Computed values

crystal; space group; functional; relative energy of the zinc-blende phase [meV per atom]
sodium hydride (NaH); Fm-3m, no. 225; r2SCAN+rVV10; 77